First-principles data

Cu2LiP2Yb [P-3m1, No. 164]
functional: DFT (r2SCAN)
energy of formation: -0.83 eV per atom

Bi2Rh [C2/m, No. 12]
functional: r²SCAN+rVV10
energy of formation: -0.18 eV per atom

VFeO3 [R-3c], random alloy
functional: r²SCAN+U
energy of formation: -2.10 eV per atom

Bi2Fe2Al2O9 [Pbam], random alloy
functional: r²SCAN+U
energy of formation: -2.16 eV per atom

HfxZr1−xO2 (x = 0.1) [Pbca, No. 61], randomly substituted solid solution
functional: DFT (r2SCAN)
energy of formation: -3.73 eV per atom

P2Se3 [P2_1/c, No. 14]
functional: r²SCAN+rVV10
energy of formation: -0.07 eV per atom

Nb3In0.75Bi0.25 [Pm-3n, No. 223], randomly substituted solid solution
functional: DFT (r2SCAN)
energy of formation: -0.05 eV per atom

Mo4Se10Ta [P1, No. 1]
functional: r²SCAN+rVV10
energy of formation: -0.79 eV per atom

PbSe1−xPox (x = 0.514) [Fm-3m, No. 225], randomly substituted solid solution
functional: r²SCAN+rVV10
energy of formation: -0.47 eV per atom

BrPoRh [C2/m, No. 12]
functional: r²SCAN+rVV10
energy of formation: -0.42 eV per atom

C8H8Cu3I3N6S [P-1, No. 2]
functional: r²SCAN+rVV10
energy of formation: -0.04 eV per atom

Br2GdLaO2 [P4mm, No. 99]
functional: r²SCAN+rVV10
energy of formation: -3.26 eV per atom

3C-CSi
functional: DFT (r2SCAN)
energy of formation: -0.30 eV per atom
experiment: formation enthalpy = -65.3 kJ/mol (cubic, beta, 298.15 K)

CrxNi1−xSi (x = 0.75) [P2_13, No. 198], randomly substituted solid solution
functional: DFT (r2SCAN)
energy of formation: -0.22 eV per atom

Hf4C3O [Cmmm]
functional: DFT (r2SCAN)
energy of formation: -1.54 eV per atom

InAl2As3 [Cc]
functional: r²SCAN+rVV10
energy of formation: -0.52 eV per atom

F3OV [P1, No. 1]
functional: r²SCAN+rVV10
energy of formation: -2.88 eV per atom

Co1−xCux (x = 0.254) [Fm-3m, No. 225], randomly substituted solid solution
functional: DFT (r2SCAN)
energy of formation: 0.10 eV per atom

Hf2Ti2N3 [C2/m]
functional: DFT (r2SCAN)
energy of formation: -1.75 eV per atom

ZnIn2SeTe3 [I-4, No. 82], randomly substituted solid solution
functional: r²SCAN+rVV10
energy of formation: -0.53 eV per atom

Ni3Ge0.25Sn0.75 [Pm-3m, No. 221], randomly substituted solid solution
functional: DFT (r2SCAN)
energy of formation: -0.15 eV per atom

Br3Lu [R-3, No. 148]
functional: r²SCAN+rVV10
energy of formation: -2.06 eV per atom

CdS1−xTex (x = 0.625) [P6_3mc, No. 186], randomly substituted solid solution
functional: r²SCAN+rVV10
energy of formation: -0.59 eV per atom

Ti3ScCo4Ge7 [I4/mmm, No. 139], randomly substituted solid solution
functional: DFT (r2SCAN)
energy of formation: -0.47 eV per atom

BaSnF6 [R-3]
functional: DFT (r2SCAN)
energy of formation: -3.37 eV per atom

CMoTa [P4/nmm, No. 129]
functional: DFT (r2SCAN)
energy of formation: -0.47 eV per atom

Mn2Br3F [C2/m]
functional: r²SCAN+U+rVV10
energy of formation: -1.63 eV per atom

W(S1−xTex)2 (x = 0.0605) [R3m, No. 160], randomly substituted solid solution
functional: r²SCAN+rVV10
energy of formation: -0.86 eV per atom

trirutile-type MgO6Ta2
functional: DFT (r2SCAN)
energy of formation: -3.13 eV per atom

Fe3S [I-4, No. 82]
functional: DFT (r2SCAN)
energy of formation: -0.08 eV per atom

GexIn1−xTe (x = 0.233) [Fm-3m, No. 225], randomly substituted solid solution
functional: r²SCAN+rVV10
energy of formation: -0.30 eV per atom

ZnGexSi1−xAs2 (x = 0.75) [I-42d, No. 122], randomly substituted solid solution
functional: DFT (r2SCAN)
energy of formation: -0.24 eV per atom